DFT results

CdZnIn4O8 (space group R3m, rhombohedral), (0001) plane strained biaxially by +1.6%
functional: DFT (PBEsol)
lowest zone-center optical phonon frequency (negative if imaginary): 72.57 cm^-1

Cd5PbSSe5 (space group R3, rhombohedral)
functional: PET-MAD-S 1.6 (machine-learned potential)
lowest zone-center optical phonon frequency (negative if imaginary): 28.49 cm^-1